{"formula": "ZnSiCl6", "case": "atomically thin sheet", "xc": "DFT (r2SCAN)", "ionization energy [eV]": 7.9}
{"formula": "TiS3", "sg": "No. 11", "xc": "PBE+D3(BJ)", "mean distance from Ti to its 8 nearest neighbours [Å]": 2.501}